DFT results

near-interface V_Al, SiO2 on the polar faces of Al0.25Ga0.75N, 1.4 Å inside Al0.25Ga0.75N from its N-polar (000-1) interface with SiO2 (interface 2), bonded to 4 N by TASK (remark: one site in one model; the defect moves or rebonds away from this site; includes a wider rearrangement of the stack; not converged with the cell's size; the same calculation in HSE06 missed its lab check) → transition level above valence band of Al0.25Ga0.75N (+2/+1) 1.02 eV